* lithium gallium selenide (LiGaSe₂), (112̄0) slab, ~8 Å thick, indexed on the ordered crystal's axes, outermost Se replaced by S: DFT-PBE mean distance to the nearest neighbour 2.339 Å, height between the outermost atoms 6.749 Å, distance from a replaced site to the nearest atom of the rest of the film 2.168 Å
* orthorhombic copper antimony disulfide (CuSbS₂) in Pnma, (100)-oriented surface, 12.0-Å-thick slab: DFT-PBEsol mean distance to the nearest neighbour 2.331 Å, distance between the film's outermost nuclei 10.77 Å, shortest distance between two atoms 2.176 Å
* monoclinic Si₄C₃Ge(010) slab in Cm, 4.8-Å-thick slab: DFT-PBEsol mean distance to the nearest neighbour 1.906 Å, distance between the film's outermost nuclei 4.645 Å, shortest distance between two atoms 1.785 Å
* BiYO₂Cl₂, atomically thin sheet: DFT-PBEsol mean distance to the nearest neighbour 2.501 Å, height between the outermost atoms 5.260 Å, lattice constant a 5.357 Å, lattice constant b 5.363 Å, mean distance from Bi to its 4 nearest neighbours 2.268 Å, mean distance from Y to its 4 nearest neighbours 2.230 Å